Crystal; Space group; Case; Method; Remark; Result
ZrPt; Cmcm; after r2SCAN structural relaxation, unit cell with a < c < b; LAK; the lattice has imaginary phonons at 295 K in one or more functionals; average carrier speed at the Fermi level 5.81 ×10⁵ m/s
clean (111) facet of Pt; -; "reaction MoCp2H2 → C10H11Mo* + H* (by C-H scission; MoCp2H2 = bis(cyclopentadienyl)dihydridomolybdenum), supercell area 1.07 nm², p_gas = 10 Pa"; transition-state theory on r2SCAN+rVV10; "this method missed its lab check on sticking probabilities; its electronic state is in doubt; the adsorbed molecule has a nearly broken bond; with estimated vibrations"; "Arrhenius Ea of the reaction from the adsorbed state at 250 °C 0.80 eV; log10(ν / s⁻¹) of the reaction out of the adsorbed state at 250 °C 13.7; log10 of the rate constant from the adsorbed state in s⁻¹ at 250 °C 6.0"
Cl substituting for Sc at the Σ11 (113)[1-10] symmetric tilt grain boundary in L12 Al3Sc; -; solute coverage of 0.9 nm⁻²; r²SCAN; not checked against measurements; segregation energy at the most favorable site relative to the corresponding bulk Al3Sc site, negative if segregating -1.71 eV
interstitial H in amorphous In-Ga-Zn oxide (In:Ga:Zn = 2:2:1); -; 168-atom sample no. 6, Fermi level at the conduction band minimum, against ½H2; DD-PBE0; "a learned potential made the glass; not checked against measurements; includes a lasting rearrangement of the glass"; minimum formation energy across sites in the -1 charge state (O–H configuration with two electrons trapped nearby) -0.34 eV
amorphous In-Ga-Zn oxide (In:Ga:Zn = 2:3:1); -; "Ga atom (bonded to 5 O; 3.18 Å from the defect) at an O vacancy holding one H (charge +1; as H on metal; the missing O was bonded to 1 In and 2 Ga; nearest metals Ga at 2.0 Å, In at 2.0 Å, Ga at 2.4 Å, Ga at 3.5 Å and Zn at 3.5 Å)"; HSE06 on r2SCAN geometries; "such values missed their lab check; a learned potential made the glass"; ⁷¹Ga quadrupolar coupling constant C_Q -21.8 MHz
one Nb atom on a perfect, vacancy-free 1H-WSe2 ML sheet (freestanding); -; as adsorbed, periodic sheet model with 81 atoms; r2SCAN+rVV10; -; "HOMO energy relative to the vacuum level on the atom's side -4.07 eV; E_LUMO − E_vac (atom side) -3.40 eV"
β-Si3N4; P63/m; interstitial Zn, charge +2, no free-carrier scattering, 1e20 defects/cm³; HSE06 (partly with r2SCAN force constants) + T-matrix and Boltzmann transport; "the same calculation in r2SCAN missed its lab check on dopants that give free carriers; the defect's scattering is probably a little low; this method makes the pure crystal's conductivity far too high; rough, as an atom is too loosely held to be harmonic"; "in-plane (⊥ c) lattice thermal conductivity at 300 K 91.1 W m-1 K-1; κL ∥ c at 300 K 202 W m-1 K-1"
hydroxylated monoclinic ZrO2(-111), with 4.5 bridging OH per nm²; -; "O atom (in C2F3O2; bonded to C; accepting 2 H bonds from O) of reacted CF3COOH (split into C2F3O2 (on Zr) and H (on O)), coverage 0.75 per nm²"; r2SCAN ΔSCF on r2SCAN+rVV10 geometries; "its lab check passed, but had no case like this; other products may be lower"; "binding energy Eb of the oxygen 1s level with respect to the vacuum level of the surface without adsorbates (calibrated to one measured line) 537.11 eV; XPS chemical shift of O 1s from the substrate component 2.45 eV; initial-state O 1s chemical shift referenced to the substrate signal 1.11 eV; screening component of the substrate-referenced oxygen 1s binding-energy shift 1.34 eV"
EtSH adsorbed on a free monolayer of WSe2; -; molecular adsorbate, areal density 0.66 nm⁻²; ωB97M-V//r2SCAN+rVV10; not checked against measurements; adsorption energy, defined as E(adsorbate/surface) − E(surface) − E(free adsorbate) -0.39 eV
H interstitial in amorphous In-Ga-O (In:Ga = 1:5); -; independent structural model 5 with 180 atoms; HISS + transition-state theory with r2SCAN prefactors; "a learned potential made the glass; the activation energy is too high, to judge by measurements"; "Ea of defect diffusion in charge state +1, 100–400 °C 1.44 eV; log₁₀(D₀ / cm² s⁻¹) for charge state +1, 100–400 °C -0.6"
the reaction CNC(CH2)NC* → CH2CNC* + CN* on Ru(0001) precovered with 9.8 O per nm²; -; 1.02 nm² cell; rev-vdW-DF2; not checked against measurements; energy change of the surface reaction, each species adsorbed on its own 1.12 eV
reaction CHCHCHC* → CHCHCH* + C* on the Si-terminated tetragonal MoSi2(112) surface; -; -; r2SCAN+rVV10//rev-vdW-DF2; the same calculation in rev-vdW-DF2 missed its lab check; forward activation barrier from the adsorbed reactant 1.95 eV